compound  symmetry  case  method  remark  surface energy [J/m²]  expt.
monoclinic Mg₅Pd₆Sn intermetallic  P2/m  (001)-oriented surface, 6.6 Å film  GGA-PBEsol  -  1.28  -
tetragonal Ti₃ZnAl₂ intermetallic  P4/mmm  (101)-oriented surface, 10.8 Å film  HSE06  doubtful: it includes the strain energy of another functional's geometry  2.14  -
monoclinic Ti₄CO₅  C2/m  (100)-oriented surface, 12.2 Å film  HISS  doubtful: it includes the strain energy of another functional's geometry  0.75  -
tetragonal Sc₅SnBi₄ intermetallic  I4/m  (001)-oriented surface, 8.9 Å film  r²SCAN  -  0.59  -
orthorhombic Ga₂CuAsSe₂  Cmc2₁  (010)-oriented surface, 10.3 Å film  r2SCAN+D3(BJ)-ATM  -  0.46  -
rhombohedral magnesium sulfide MgS₂  R-3m  (11-20)-oriented surface, 7.9 Å film  r²SCAN  -  0.66  -
trigonal Ru₂Rh intermetallic  P-3m1  (0001)-oriented surface, 12.8 Å film  CHGNet 0.3.0 (machine-learned potential)  -  1.43  -
trigonal lithium titanium nitride Li₂TiN₂  P-3m1  (11-20)-oriented surface, 9.1 Å film  LDA  doubtful: it includes the strain energy of another functional's geometry  1.77  -
TaMo5  P-3m1  (11-20) surface, 8.9 Å film  BEEF-vdW  doubtful: it includes the strain energy of another functional's geometry  2.92  -
rhombohedral ordered Mg₀.₈Zn₀.₂Se  R3m  (11-20)-oriented surface, 6.2 Å film  N12-SX  doubtful: it includes the strain energy of another functional's geometry  0.47  -
tetragonal MgTi₄Rh₅ intermetallic  P4/mmm  (110)-oriented surface, 8.8 Å film  PET-OMat-S (machine-learned potential)  -  1.56  -
ZrTi3N2  Amm2  (010) surface, 6.9 Å film  MACE-MPA-0 (machine-learned potential)  -  2.03  -
orthorhombic MgRb₂ClBr₃  Immm  (100)-oriented surface, 10.0 Å film  PET-OMAD-S (machine-learned potential)  -  0.18  -
orthorhombic InB₄Sb₅  Imm2  (100)-oriented surface, 3.7 Å film  r²SCAN  -  0.63  -
orthorhombic ScIrGa intermetallic  Pnma  (100)-oriented surface, 9.5 Å film  r²SCAN  -  1.57  -
tetragonal FePt₂Zn intermetallic  P4/mmm  (110)-oriented surface, 7.8 Å film  HSE06  doubtful: it includes the strain energy of another functional's geometry  1.86  -
tetragonal RhCo₂ intermetallic  P4/nmm  (100)-oriented surface, 3.9 Å film  GGA-PBEsol  -  2.77  -
tetragonal Y₃AgCu₂ intermetallic  P4/mmm  (110)-oriented surface, 9.8 Å film  N12  doubtful: it includes the strain energy of another functional's geometry  1.19  -
Ti4GeC2Bi  P-6m2  (11-20) surface, 4.7 Å film  GGA-PBEsol  -  2.04  -
LiAg3Cl4  I-42m  (100) surface, 11.6 Å film  MACE-MPA-0+D3(BJ) (machine-learned potential)  -  0.35  -
Sc2AlSi2  P4/mbm  (100) surface, 9.8 Å film  TM  doubtful: it includes the strain energy of another functional's geometry  1.79  -
rhombohedral titanium  R-3m  (11-20)-oriented surface, 7.2 Å film  HSE06  doubtful: it includes the strain energy of another functional's geometry  2.02  Ti (phase not stated): mean surface energy 1.69 J/m² (at melting point)
triclinic thallium antimony sulfide  -  (100)-oriented surface, 8.6 Å film  sX-LDA  doubtful: it includes the strain energy of another functional's geometry  0.27  -
monoclinic cadmium mercury zinc selenide CdHgZnSe₃  Cm  (010)-oriented surface, 8.4 Å film  r²SCAN  -  0.29  -
LaTl5Te4  C2/m  (010) surface, 4.6 Å film  r²SCAN  -  0.26  -
orthorhombic beryllium mercury sulfide BeHgS₂  Pmn2₁  (010)-oriented surface, 15.3 Å film  LDA  doubtful: it includes the strain energy of another functional's geometry  0.55  -
hexagonal ZrAuIn intermetallic  P6₃mc  (11-20)-oriented surface, 6.9 Å film  r2SCAN+SOC  doubtful: it includes the strain energy of another functional's geometry  1.64  -
rhombohedral ordered In₀.₂₅Al₀.₇₅P₀.₅As₀.₅  R3m  (11-20)-oriented surface, 4.0 Å film  HSE12+SOC  doubtful: it includes the strain energy of another functional's geometry  0.65  -
rhombohedral Ni₃Au₂In₂ intermetallic  R-3m  (0001)-oriented surface, 20.0 Å film  rMS-RPBEl  doubtful: it includes the strain energy of another functional's geometry  1.09  -
orthorhombic magnesium orthosilicate  Fddd  (010)-oriented surface, 11.6 Å film  LDA  doubtful: it includes the strain energy of another functional's geometry  1.05  -
RhPt4  I4/m  (110) surface, 13.1 Å film  SevenNet-l3i5 (machine-learned potential)  -  1.40  -
tetragonal ordered CoGa₀.₈Al₀.₂  P4/mmm  (101)-oriented surface, 11.1 Å film  r²SCAN  doubtful: the cells may be in different spin or electronic states, so their differences needn't come from the stated change  2.08  -